Calculated properties

r²SCAN+SOC run on monoclinic HgAgPS4 [Pc] finished: valence spin splitting = 7 meV, valence spin splitting coefficient α = 0.17 eV Å, conduction spin splitting = 0.00 meV
r²SCAN+SOC run on tetragonal CaCs2H2F2 [I4/mmm] finished: valence spin splitting = 0.00 meV, valence spin splitting coefficient α = 0.00 eV Å, conduction spin splitting = 0.00 meV, conduction spin splitting coefficient α = 0.00 eV Å
r²SCAN+SOC run on monoclinic Mg2UO10P2 [C2/m] finished: valence spin splitting = 0.00 meV, valence spin splitting coefficient α = 0.00 eV Å, conduction spin splitting = 0.00 meV, conduction spin splitting coefficient α = 0.00 eV Å
r²SCAN+SOC run on trigonal Bi2Ca2Ba [P-3m1] finished: valence spin splitting = 0.00 meV, valence spin splitting coefficient α = 0.00 eV Å, conduction spin splitting = 0.00 meV, conduction spin splitting coefficient α = 0.00 eV Å
r²SCAN+SOC run on tetragonal Ba2PoO [P4/nmm] finished: valence spin splitting = 0.00 meV, valence spin splitting coefficient α = 0.00 eV Å, conduction spin splitting = 0.00 meV, conduction spin splitting coefficient α = 0.00 eV Å
r²SCAN+SOC run on triclinic C11H9F2NO2 [P-1] finished: valence spin splitting = 0.00 meV, valence spin splitting coefficient α = 0.00 eV Å, conduction spin splitting = 0.00 meV, conduction spin splitting coefficient α = 0.00 eV Å
r²SCAN+SOC run on monoclinic C4H4Cl4O3 [P2_1/c] finished: valence spin splitting = 0.00 meV, valence spin splitting coefficient α = 0.00 eV Å, conduction spin splitting = 0.00 meV, conduction spin splitting coefficient α = 0.00 eV Å
r²SCAN+SOC run on Rb2SeI2Cl4 [I4/m] finished: valence spin splitting = 0.00 meV, valence spin splitting coefficient α = 0.00 eV Å, conduction spin splitting = 0.00 meV, conduction spin splitting coefficient α = 0.00 eV Å
r²SCAN+SOC run on half-Heusler GaPtTa finished: valence spin splitting = 320 meV, conduction spin splitting = 0.00 meV, conduction spin splitting coefficient α = 0.25 eV Å
r²SCAN+SOC run on orthorhombic ZnCu2GeSe2S2 [Pmn2_1] finished: valence spin splitting = 2 meV, valence spin splitting coefficient α = 0.19 eV Å, conduction spin splitting = 3 meV, conduction spin splitting coefficient α = 0.33 eV Å
r²SCAN+SOC run on monoclinic BiPbNaO3 [P2_1/m] finished: valence spin splitting = 0.00 meV, valence spin splitting coefficient α = 0.00 eV Å, conduction spin splitting = 0.00 meV, conduction spin splitting coefficient α = 0.00 eV Å
r²SCAN+SOC run on tetragonal PdSrBr4 [I-4m2] finished: valence spin splitting = 5 meV, valence spin splitting coefficient α = 0.06 eV Å, conduction spin splitting = 1 meV
r²SCAN+SOC run on rhombohedral Ba2NH [R-3m] finished: valence spin splitting = 0.00 meV, valence spin splitting coefficient α = 0.00 eV Å, conduction spin splitting = 0.00 meV, conduction spin splitting coefficient α = 0.00 eV Å
r²SCAN+SOC run on tetragonal LiGeBS4 [I-4] finished: valence spin splitting = 0.00 meV, valence spin splitting coefficient α = 0.07 eV Å, conduction spin splitting = 0.00 meV
r²SCAN+SOC run on tetragonal SrGeP2 [I-42d] finished: valence spin splitting = 0.00 meV, conduction spin splitting = 3 meV
r²SCAN+SOC run on vacancy-ordered double perovskite TiCs2Br6 finished: valence spin splitting = 0.00 meV, valence spin splitting coefficient α = 0.00 eV Å, conduction spin splitting = 0.00 meV, conduction spin splitting coefficient α = 0.00 eV Å
r²SCAN+SOC run on monoclinic FeSbS [P2_1/c] finished: valence spin splitting = 0.00 meV, valence spin splitting coefficient α = 0.00 eV Å, conduction spin splitting = 0.00 meV, conduction spin splitting coefficient α = 0.00 eV Å
r²SCAN+SOC run on monoclinic ScZn2AsO6 [C2/c] finished: valence spin splitting = 0.00 meV, valence spin splitting coefficient α = 0.00 eV Å, conduction spin splitting = 0.00 meV, conduction spin splitting coefficient α = 0.00 eV Å
r²SCAN+SOC run on orthorhombic BeGeCl4 [Cmcm] finished: valence spin splitting = 0.00 meV, valence spin splitting coefficient α = 0.00 eV Å, conduction spin splitting = 0.00 meV, conduction spin splitting coefficient α = 0.00 eV Å
r²SCAN+SOC run on TlSrF3 [R3c] finished: valence spin splitting = 1 meV, conduction spin splitting = 4 meV, conduction spin splitting coefficient α = 0.09 eV Å
r²SCAN+SOC run on monoclinic CaSe2 [C2/c] finished: valence spin splitting = 0.00 meV, valence spin splitting coefficient α = 0.00 eV Å, conduction spin splitting = 0.00 meV, conduction spin splitting coefficient α = 0.00 eV Å
r²SCAN+SOC run on trigonal GaSrRbF6 [P312] finished: valence spin splitting = 0.00 meV, conduction spin splitting = 0.00 meV
r²SCAN+SOC run on monoclinic C4H8N2O [P2_1/c] finished: valence spin splitting = 0.00 meV, valence spin splitting coefficient α = 0.00 eV Å, conduction spin splitting = 0.00 meV, conduction spin splitting coefficient α = 0.00 eV Å
r²SCAN+SOC run on C10H18O4 [P-1] finished: valence spin splitting = 0.00 meV, valence spin splitting coefficient α = 0.00 eV Å, conduction spin splitting = 0.00 meV, conduction spin splitting coefficient α = 0.00 eV Å